## monoclinic Sn$_6$AsTe$_3$S$_2$(010) slab [C2/m], slab thickness = 19.1 Å
r2SCAN+SOC results
computed energy gap: 0.0 eV

## Mo2Ru3Ni3 [P-6m2], Pt substituting for Ru, 1 in 9
PET-OMAD-S (machine-learned potential) results
energy of substitution: -0.6 eV

## cubic TiYF$_6$(001) slab [Fm$\bar{3}$m], slab thickness = 4.1 Å
SevenNet-0 (machine-learned potential) results
surface formation energy: 0.6 J/m2

## tetragonal PtCuCaGe$_2$(100) slab [I$\bar{4}$m2], slab thickness = 4.2 Å
DFT (PBEsol) results
electronic density of states near the Fermi level (within about 0.2 eV): 0.455 states/eV per atom

## Bi2In2Ga2Se9 [C2/m]
r2SCAN+D3(BJ) results
cell volume per atom: 26 Å³/atom

## monoclinic Pd$_2$Ca$_2$Ge(100) slab [C2/c], slab thickness = 9.4 Å
HSE06 hybrid DFT results
vacuum work function: 2.9 eV

## In$_4$NP$_3$, (11$\bar{2}$0) thin film, about 10 Å thick, with antimony in place of the outermost phosphorus
vdW-DF3-opt1 results
EA: 4.5 eV

## rhombohedral NbCrCN [R3m]
DFT (PBEsol) results
ΔH$_f$: -0.6 eV per atom

## LiUFe4P4 [Cmmm]
SevenNet-0 (machine-learned potential) results
bulk modulus K: 166 GPa

## Mg6Ga2N [Fm-3m]
PET-OMAD-S (machine-learned potential) results
ΔH$_f$: -0.3 eV per atom

## In3GaAs2SbP [C2]
MACE-MPA-0 (machine-learned potential) results
bulk modulus K: 52 GPa

## Pt4Ag2Se7S [P1], middle pair
GFN1-xTB (tight binding) results
electronic density of states near the Fermi level (within about 0.4 eV): 0.492 states/eV per atom
pair interaction energy (negative = attractive): 0.005 eV